Task: estimate the r2SCAN+rVV10 result for tBuOH adsorbed on α-quartz SiO2(0001) with 9.7 geminal silanols per nm² (molecularly adsorbed at 0.70 per nm²) (remark: this method missed its lab check).
Answer: E_ads (negative for stable adsorption) -0.76 eV

Q: What does HSE06-D3//r2SCAN+rVV10 give for atomic F on the unpassivated (-111) facet of m-ZrO2 (coverage of 0.75 × 10¹⁴ cm⁻²) (remark: not checked against measurements)?
A: The E_ads (negative for stable adsorption) is -2.78 eV and the E_ads (vs. ½ F2) is -2.00 eV.

Q: What does r2SCAN+rVV10//rev-vdW-DF2 give for cyclo[CH2CH2CH2CH2CH2]* on Rh(211) (remark: the same calculation in rev-vdW-DF2 missed its lab check; the slab's lower magnetic state isn't used)?
A: The adsorption energy (negative values indicate binding) is -0.89 eV and the E_f (vs. CH4(g), H2(g)) is 3.04 eV.

Task: estimate the optB88-vdW//rev-vdW-DF2 result for SiF2 adsorbed on Ni/Si-terminated NiSi(111) (remark: the same calculation in rev-vdW-DF2 missed its lab check; some starts fell apart, so it may be short-lived).
Answer: adsorption energy (negative values indicate binding) -2.08 eV and ΔE_form with HF, SiH4 and H2 gases as the energy reference -3.27 eV

Task: estimate the RPBE//rev-vdW-DF2 result for adsorbed CH3CH(CH3)OH on Ni(111) (remark: the same calculation in rev-vdW-DF2 missed its lab check).
Answer: adsorption energy (negative values indicate binding) 0.09 eV and ΔE_form with CH4, H2O and H2 gases as the energy reference 2.68 eV

Task: estimate the rev-vdW-DF2//r2SCAN+rVV10 result for the ZrCl4/β-Si3N4(0001) adsorption system, bare surface (molecularly adsorbed at 0.67 per nm²) (remark: not checked against measurements; the surface is metastable, as it has a lower form).
Answer: E_ads (negative for stable adsorption) -5.32 eV

Q: What does r2SCAN+rVV10//rev-vdW-DF2 give for adsorbed CH3CN on Ir(111) (remark: the same calculation in rev-vdW-DF2 missed its lab check)?
A: The adsorption energy (negative values indicate binding) is -1.60 eV and the ΔE_form with CH4, NH3 and H2 gases as the energy reference is 2.23 eV.

Q: What does r2SCAN+rVV10 give for Ti(NMe2)4 adsorbed on bare Co(0001) (molecularly adsorbed at 0.68 per nm²) (remark: this method missed its lab check)?
A: The E_ads (negative for stable adsorption) is -2.46 eV.

Q: What does ωB97M-V//r2SCAN+rVV10 give for WF6-adsorbed hydroxylated wurtzite ZnO(0001) slab with 5.6 bridging OH/nm² (molecularly adsorbed at 0.92 per nm²) (remark: not checked against measurements; the slab has an unscreened polarization field; a bond of the surface opens)?
A: The E_ads (negative for stable adsorption) is -3.18 eV.

Q: What does r2SCAN+rVV10//rev-vdW-DF2 give for SiCl3I adsorbed on Ni-terminated δ-Ni2Si(100) (axes b < a < c) (remark: the same calculation in rev-vdW-DF2 missed its lab check)?
A: The adsorption energy (negative values indicate binding) is -1.51 eV and the formation energy referenced to gas-phase HCl, SiH4, HI and H2 is -4.65 eV.

Task: estimate the optB88-vdW//rev-vdW-DF2 result for N2H4 adsorbed on the Mo(110) surface at an ethylbenzene precoverage of 1.1 nm⁻² (1.75 nm² cell, PhEt: ethylbenzene) (remark: the same calculation in rev-vdW-DF2 missed its lab check on clean surfaces).
Answer: adsorption energy (negative values indicate binding) -1.53 eV

Q: What does vdW-DF2 give for SiMe3(OMe) adsorbed on bare TiN(100) (molecularly adsorbed at 0.86 per nm²) (remark: the same calculation in r2SCAN+rVV10 missed its lab check)?
A: The E_ads (negative for stable adsorption) is -0.71 eV.